compound  case  functional  mean d_Mo-S to the surface prior to the kick [Å]  d(Mo–O) for the bond to the surface before the kick [Å]  Bader effective charge of the struck molybdenum atom before momentum transfer [e]  average net atomic charge (Bader) per O atom bonded to it before the recoil is applied [e]  average net atomic charge (Bader) per S atom bonded to it before the recoil is applied [e]
monolayer of MoS2 with S replaced by O at 0.7 per nm²  recoil ejection of Mo from the surface, kick along the outward normal to Mo, 5 Mo-S and 1 Mo-O bonds to the surface, 1.63 Å below the highest atom, 1.40 nm² cell at 0 K  r²SCAN  2.41  2.07  1.25  -0.94  -0.56